DFT results

adsorbed SiI2 on CoSi(100) (mixed Co/Si termination, O precoverage 7.7 nm⁻²), 1.17 nm² cell
functional: r²SCAN+rVV10//rev-vdW-DF2
remark: the same calculation in rev-vdW-DF2 missed its lab check on clean surfaces; the surface itself rearranges; the energy of spin polarization is rev-vdW-DF2's; the layer rearranges into a higher form than its reference, and a lower one may exist; an adsorbed state may be short-lived; the layer has a lower arrangement that the search missed; the slab's lower magnetic state isn't used
change in adsorption energy from the clean surface (positive if weaker): 0.39 eV

MoF6 adsorbed on CH3-precovered Mo(110) with 5.3 CH3 per nm², 1.12 nm² cell
functional: optB88-vdW//rev-vdW-DF2
remark: the same calculation in rev-vdW-DF2 missed its lab check on clean surfaces; it binds differently on the clean surface
change in adsorption energy from the clean surface (positive if weaker): -0.14 eV

H2 adsorbed on Ru(0001) precovered with 1.3 chd per nm², 1.59 nm² cell, chd: 1,3-cyclohexadiene
functional: rev-vdW-DF2
remark: this method missed its lab check on clean surfaces; it may split as it lands; the search may have missed a lower arrangement of the layer; the clean surface's cell may differ in width
change in adsorption energy from the clean surface (positive if weaker): 0.06 eV

adsorbed H2 on Rh(111) with preadsorbed H at 13.9 atoms/nm², 1.01 nm² cell
functional: rev-vdW-DF2
remark: this method missed its lab check on clean surfaces; it may split as it lands
change in adsorption energy from the clean surface (positive if weaker): 0.27 eV

Ni(CO)4 on Al/Ni-terminated NiAl(110) with 2.1 preadsorbed C2H5 per nm², 0.94 nm² cell
functional: rev-vdW-DF2
remark: this method missed its lab check on clean surfaces; an adsorbed state may be short-lived; it binds differently on the clean surface
change in adsorption energy from the clean surface (positive if weaker): -1.14 eV

CH3OH adsorbed on Ir(111) precovered with 1.9 (EtCp) per nm², 1.61 nm² cell
functional: rev-vdW-DF2
remark: this method missed its lab check on clean surfaces; the clean surface's cell may differ in width; it binds differently on the clean surface
change in adsorption energy from the clean surface (positive if weaker): 0.13 eV

atomic Cu adsorbed on Al-terminated θ-CuAl2(001) precovered with 10.9 Al per nm², 1.46 nm² cell
functional: optB88-vdW//rev-vdW-DF2
remark: the same calculation in rev-vdW-DF2 missed its lab check on clean surfaces; the surface itself rearranges
change in adsorption energy from the clean surface (positive if weaker): -0.72 eV

SiH2Cl adsorbed on Si-terminated tetragonal MoSi2(112) precovered with 4.0 N(CH3)2 per nm², 1.24 nm² cell
functional: RPBE//rev-vdW-DF2
remark: the same calculation in rev-vdW-DF2 missed its lab check on clean surfaces; an adsorbed state may be short-lived
change in adsorption energy from the clean surface (positive if weaker): 1.00 eV

Si2H6 on Cl-covered, Si-terminated TiSi2(111) (C54 phase, Cl coverage 10.3 nm⁻²), 1.36 nm² cell
functional: RPBE//rev-vdW-DF2
remark: the same calculation in rev-vdW-DF2 missed its lab check on clean surfaces; the surface itself rearranges; the layer rearranges into a lower form than its reference; an adsorbed state may be short-lived; it may split as it lands; the layer has a lower arrangement that the search missed; may include a further rebuilding of the surface; it binds differently on the clean surface
change in adsorption energy from the clean surface (positive if weaker): -0.03 eV

SiH4 adsorbed on Ni/Si-terminated NiSi(111) precovered with 1.3 (Cp) per nm², 1.54 nm² cell
functional: optB88-vdW//rev-vdW-DF2
remark: the same calculation in rev-vdW-DF2 missed its lab check on clean surfaces; an adsorbed state may be short-lived; the clean surface's cell may differ in width
change in adsorption energy from the clean surface (positive if weaker): -0.01 eV